First-principles data

| Compound | Space group | Functional | Optical dielectric constant (real part, 633 nm) | Imaginary part of the relative permittivity at 633 nm |
|---|---|---|---|---|
| SrAuSn2 | Cmcm | r2SCAN | 0.97 | 14 |
| Ti2NbIr | Fm-3m | r2SCAN | 2.7 | 22 |
| Ba2AuGa4Al3 | P-4m2 | r2SCAN | 1.1 | 23 |
| NaPd6InO8 | Pm-3 | r2SCAN | 6.4 | 11 |
| CaCu2Zn5 | Immm | r2SCAN | -22 | 11 |
| Sc6Rh5Ga | Immm | r2SCAN | -4.7 | 7.9 |
| LaNi3AuGa | P2/m | r2SCAN | -7.1 | 20 |
| NbRuRhIr | Pmmm | r2SCAN | 11 | 40 |
| MgHf6Rh5 | Immm | r2SCAN | -2.2 | 13 |
| La4YTe5 | I4/mmm | r²SCAN+rVV10 | 0.05 | 3.6 |
| SrCo4Si6 | I-42m | r2SCAN | 19 | 18 |
| CeB2C2 | P4/mbm | r2SCAN | 2.8 | 6.5 |
| Ir2NiGa | P4/mmm | r2SCAN | 0.37 | 27 |
| Sc2Au8Zn | Immm | r2SCAN | -7.4 | 16 |
| Ti2Pd8Au | C2/m | r2SCAN | -0.92 | 31 |
| VWMo | Amm2 | r2SCAN | -1.3 | 26 |